Calculated properties

Crystal  Symmetry  Theory  Formation energy referenced to the F-43m phases of DyAgCu4 and DyAgAu4 [meV per atom]
DyAgCu3Au  Cm  SevenNet-l3i5 (machine-learned potential)  -35.16